First-principles data

At the detailed balance with unit sticking on optB88-vdW//rev-vdW-DF2 level, CH3F adsorbed on tetragonal MoSi2(110) with mixed Mo/Si termination (remark: the same calculation in rev-vdW-DF2 missed its lab check on binding energies) shows a lg(k_des/s⁻¹) at T = 200 °C of 10.6, a lg(k_des/s⁻¹) at T = 300 °C of 11.3 and a lg(k_des/s⁻¹) at T = 400 °C of 11.7.

According to detailed balance with unit sticking on RPBE//rev-vdW-DF2, CH2CO adsorbed on Ru(0001) (remark: the same calculation in rev-vdW-DF2 missed its lab check on binding energies) has a lg(k_des/s⁻¹) at T = 200 °C of 6.7, a lg(k_des/s⁻¹) at T = 300 °C of 8.6 and a lg(k_des/s⁻¹) at T = 400 °C of 9.9.

According to detailed balance with unit sticking on rev-vdW-DF2, MoOCl2 on Mo(321) (remark: this method missed its lab check on binding energies; some starts fell apart, so it may be short-lived) has a lg(k_des/s⁻¹) at T = 200 °C of -47.5, a lg(k_des/s⁻¹) at T = 300 °C of -36.0 and a lg(k_des/s⁻¹) at T = 400 °C of -27.9.

At the detailed balance with unit sticking on r2SCAN+rVV10//rev-vdW-DF2 level, the CoF2 adsorbate on the Co/Si-terminated CoSi(100) facet (remark: the same calculation in rev-vdW-DF2 missed its lab check on binding energies; the energy of spin polarization is rev-vdW-DF2's; some starts fell apart, so it may be short-lived; the slab's lower magnetic state isn't used) shows a lg(k_des/s⁻¹) at T = 200 °C of -9.9, a lg(k_des/s⁻¹) at T = 300 °C of -5.2 and a lg(k_des/s⁻¹) at T = 400 °C of -1.9.

According to detailed balance with unit sticking on rev-vdW-DF2, CO* on TiSi2(131) (C54 phase, Si/Ti termination, cell with a < b < c) (remark: this method missed its lab check on binding energies) has a lg(k_des/s⁻¹) at T = 200 °C of -2.7, a lg(k_des/s⁻¹) at T = 300 °C of 0.7 and a lg(k_des/s⁻¹) at T = 400 °C of 3.0.

According to detailed balance with unit sticking on optB88-vdW//rev-vdW-DF2, Rh(EtCp)(cod) adsorbed on Rh(211) (cod: 1,5-cyclooctadiene) (remark: the same calculation in rev-vdW-DF2 missed its lab check on binding energies; some starts fell apart, so it may be short-lived) has a lg(k_des/s⁻¹) at T = 200 °C of -15.6, a lg(k_des/s⁻¹) at T = 300 °C of -9.6 and a lg(k_des/s⁻¹) at T = 400 °C of -5.4.

According to detailed balance with unit sticking on r2SCAN+rVV10//rev-vdW-DF2, BH2OH on W(110) (remark: the same calculation in rev-vdW-DF2 missed its lab check on binding energies) has a lg(k_des/s⁻¹) at T = 200 °C of -10.8, a lg(k_des/s⁻¹) at T = 300 °C of -5.8 and a lg(k_des/s⁻¹) at T = 400 °C of -2.4.

At the detailed balance with unit sticking on r2SCAN+rVV10//rev-vdW-DF2 level, CH3NH2 on CsCl-type RuSi(110) terminated by both Ru and Si (remark: the same calculation in rev-vdW-DF2 missed its lab check on binding energies) shows a lg(k_des/s⁻¹) at T = 200 °C of 4.1, a lg(k_des/s⁻¹) at T = 300 °C of 6.2 and a lg(k_des/s⁻¹) at T = 400 °C of 7.7.

At the detailed balance with unit sticking on r2SCAN+rVV10//rev-vdW-DF2 level, Al(acac)(CH3CH(CH2)CH3)2 on the mixed Al/Sc termination of Al3Sc(111) (acac: acetylacetonate) (remark: the same calculation in rev-vdW-DF2 missed its lab check on binding energies) shows a lg(k_des/s⁻¹) at T = 200 °C of 2.6, a lg(k_des/s⁻¹) at T = 300 °C of 5.7 and a lg(k_des/s⁻¹) at T = 400 °C of 7.9.

At the detailed balance with unit sticking on rev-vdW-DF2 level, cyclo[C(CH2CH3)(SiH3)CHCHCHCH] adsorbed on Ni/Si-terminated NiSi(010) (axes b < a < c) (remark: this method missed its lab check on binding energies) shows a lg(k_des/s⁻¹) at T = 200 °C of -8.4, a lg(k_des/s⁻¹) at T = 300 °C of -3.4 and a lg(k_des/s⁻¹) at T = 400 °C of 0.1.

According to detailed balance with unit sticking on rev-vdW-DF2, atomic Cl adsorbed on Ir(111) (remark: this method missed its lab check on binding energies) has a lg(k_des/s⁻¹) at T = 200 °C of -19.5, a lg(k_des/s⁻¹) at T = 300 °C of -13.6 and a lg(k_des/s⁻¹) at T = 400 °C of -9.4.

At the detailed balance with unit sticking on r2SCAN+rVV10//rev-vdW-DF2 level, Al(N,N'-diisopropylacetamidinato)(CH3)2 on Al/Ni-terminated NiAl(110) (iPr-amd: N,N'-diisopropylacetamidinate) (remark: the same calculation in rev-vdW-DF2 missed its lab check on binding energies) shows a lg(k_des/s⁻¹) at T = 200 °C of 9.7, a lg(k_des/s⁻¹) at T = 300 °C of 11.2 and a lg(k_des/s⁻¹) at T = 400 °C of 12.2.